First-principles data

We ran r2SCAN meta-GGA on Ca4Ta2O9 (P21/c) and found that its formation energy is -3.3 eV/atom. We ran r2SCAN+rVV10 on La2As (I4/mmm) and found that its formation energy is -1.2 eV/atom. When C13H14AgF3N2O5S (P-1) is calculated with r2SCAN+rVV10, the formation energy is -0.4 eV/atom. When C18H14CuN8 (P-1) is calculated with r2SCAN+rVV10, the formation energy is 0.1 eV/atom.